Computed values

AlMe3 adsorbed on a free monolayer of WSe2, non-dissociative adsorption, θ = 0.66 nm⁻² by ωB97M-V//r²SCAN+rVV10 (remark: not checked against measurements; counts from the monomer, though the vapour can be largely dimers) -> E_ads (negative for stable adsorption) -0.62 eV